Simulation summary

Calculations on orthorhombic AlB$_2$N$_2$P (Imm2, orthorhombic) (-2.4% equibiaxial strain in (001)) with PBEsol yield a longest distance from Al to its first shell of neighbours of 1.858 Å and a strain normal to the (001) plane of 0.783 %.
With PBEsol, we obtain for Fe3Ni3AlSb (Amm2) (-0.75% biaxial strain in the (001) plane) a longest distance from Al to its first shell of neighbours of 2.629 Å and a strain normal to the (001) plane of 0.641 %.
With PBEsol, we obtain for orthorhombic Al$_2$InYN$_4$ (Pmmm, orthorhombic) (under 7.5 GPa) a longest distance from Al to its first shell of neighbours of 2.236 Å and a change in volume of -3.435 %.
Calculations on orthorhombic AlGaInN$_3$ (Cmc2$_1$, orthorhombic) (under 5 GPa) with PBEsol yield a longest distance from Al to its first shell of neighbours of 1.899 Å and a change in volume of -2.704 %.
With PBEsol, we obtain for monoclinic ordered Ga$_{0.375}$Al$_{0.625}$N (Cm, monoclinic) (-0.5% equibiaxial strain in (001)) a longest distance from Al to its first shell of neighbours of 1.905 Å and a strain normal to the (001) plane of 0.342 %.
Calculations on CuAl2B6 (C2/m, #12) (biaxial ε∥ = -2.4%, (001) plane) with PBEsol yield a longest distance from Al to its first shell of neighbours of 2.483 Å and a strain normal to the (001) plane of 2.900 %.
With PBEsol, we obtain for theta-Al$_2$O$_3$ (C2/m, monoclinic) ([001] axis strained uniaxially by -2.4%) a longest distance from Al to its first shell of neighbours of 1.991 Å and a mean transverse strain of 0.737 %.
With PBE, we obtain for monoclinic AlGa$_2$BAs$_4$ (Pm, monoclinic) ([100] axis strained uniaxially by -0.75%) a longest distance from Al to its first shell of neighbours of 2.464 Å and a mean transverse strain of 0.229 %.
Calculations on monoclinic Al$_5$Cu$_3$ (Pm, monoclinic) (-3.6% equibiaxial strain in (001)) with PBE yield a longest distance from Al to its first shell of neighbours of 3.171 Å and a strain normal to the (001) plane of 5.213 %.
With PBE, we obtain for AlB7N8 (Cm) (+1% biaxial strain in the (001) plane) a longest distance from Al to its first shell of neighbours of 1.822 Å and a strain normal to the (001) plane of -0.300 %.
Calculations on orthorhombic Al$_4$PAs$_2$Sb (Pmm2, orthorhombic) with PBEsol yield a longest distance from Al to its first shell of neighbours of 2.612 Å.
Calculations on monoclinic AlScSi$_2$O$_7$ (C2, monoclinic) (-0.75% equibiaxial strain in (100)) with PBE yield a longest distance from Al to its first shell of neighbours of 1.992 Å and a strain normal to the (100) plane of 0.630 %.
With PBEsol, we obtain for monoclinic AlCo$_2$CuO$_4$ (C2/m, monoclinic) (-0.75% equibiaxial strain in (001)) a longest distance from Al to its first shell of neighbours of 1.851 Å and a strain normal to the (001) plane of 0.784 %.
Calculations on monoclinic Al$_4$Mg$_3$ (C2/m, monoclinic) (+1% equibiaxial strain in (001)) with LDA yield a longest distance from Al to its first shell of neighbours of 3.162 Å and a strain normal to the (001) plane of -0.872 %.
With PBEsol, we obtain for monoclinic Al$_3$GaSc$_4$N$_8$ (Pm, monoclinic) ([100] axis strained uniaxially by -1%) a longest distance from Al to its first shell of neighbours of 2.172 Å and a mean transverse strain of 0.217 %.
Calculations on Bi2FeAlO6 (C2/m) (at 2 GPa) with PBEsol yield a longest distance from Al to its first shell of neighbours of 1.897 Å and a change in volume of -1.251 %.
Calculations on Ir4CoCu4Al7 (Cmm2) (-2.25% biaxial strain in the (100) plane) with LDA yield a longest distance from Al to its first shell of neighbours of 3.145 Å and a strain normal to the (100) plane of 1.896 %.
Calculations on Al3B5N8 (Pmm2) (at 3 GPa) with rev-vdW-DF2 yield a longest distance from Al to its first shell of neighbours of 1.874 Å and a change in volume of -6.584 %.
With PBE, we obtain for orthorhombic AlSb (Pmmn, orthorhombic) (+0.8% equibiaxial strain in (100)) a longest distance from Al to its first shell of neighbours of 2.912 Å and a strain normal to the (100) plane of -0.829 %.
Calculations on monoclinic AlInO$_3$ (C2/m, monoclinic) (under 2 GPa) with PBE yield a longest distance from Al to its first shell of neighbours of 1.810 Å and a change in volume of -1.381 %.
With PBE, we obtain for InGa2AlSb4 (Cm) (+1% uniaxial strain along [100]) a longest distance from Al to its first shell of neighbours of 2.728 Å and a mean transverse strain of -0.204 %.
With PBE, we obtain for orthorhombic AlGa$_3$P$_2$As$_2$ (Pmm2, orthorhombic) ([001] axis strained uniaxially by +1%) a longest distance from Al to its first shell of neighbours of 2.464 Å and a mean transverse strain of -0.296 %.
With PBEsol, we obtain for orthorhombic ordered Ga$_{0.25}$Al$_{0.75}$Sb (Pmm2, orthorhombic) a longest distance from Al to its first shell of neighbours of 2.930 Å.
With PBEsol, we obtain for orthorhombic Al$_2$TaTi (Amm2, orthorhombic) (+2% equibiaxial strain in (010)) a longest distance from Al to its first shell of neighbours of 2.915 Å and a strain normal to the (010) plane of -0.902 %.
With r2SCAN, we obtain for orthorhombic ordered AlAs$_{0.25}$Sb$_{0.75}$ (Cmmm, orthorhombic) a longest distance from Al to its first shell of neighbours of 3.454 Å.
Calculations on orthorhombic Al$_3$Mo$_4$Sc$_2$C$_3$ (Cmcm, orthorhombic) with PBE yield a longest distance from Al to its first shell of neighbours of 2.811 Å.
Calculations on orthorhombic AlB$_2$P$_3$ (Cmcm, orthorhombic) (under 2 GPa) with rev-vdW-DF2 yield a longest distance from Al to its first shell of neighbours of 2.282 Å and a change in volume of -7.362 %.
With PBE+D3(BJ), we obtain for monoclinic ordered AlSe$_{0.625}$S$_{0.375}$ (Pm, monoclinic) (+1.6% equibiaxial strain in (001)) a longest distance from Al to its first shell of neighbours of 2.567 Å and a strain normal to the (001) plane of -0.835 %.
Calculations on orthorhombic Al$_5$WTi$_2$ (Pmm2, orthorhombic) (+2% equibiaxial strain in (001)) with PBEsol yield a longest distance from Al to its first shell of neighbours of 2.944 Å and a strain normal to the (001) plane of -2.109 %.
Calculations on monoclinic AlIn$_2$PAs$_2$ (Cm, monoclinic) (under 8 GPa) with PBE yield a longest distance from Al to its first shell of neighbours of 2.413 Å and a change in volume of -10.21 %.
With PBEsol, we obtain for GaAlAs2 (Cm) (+0.8% biaxial strain in the (100) plane) a longest distance from Al to its first shell of neighbours of 2.471 Å and a strain normal to the (100) plane of -0.361 %.
Calculations on monoclinic Al$_2$InScN$_4$ (P2/m, monoclinic) (+2% equibiaxial strain in (001)) with PBE yield a longest distance from Al to its first shell of neighbours of 2.158 Å and a strain normal to the (001) plane of -0.702 %.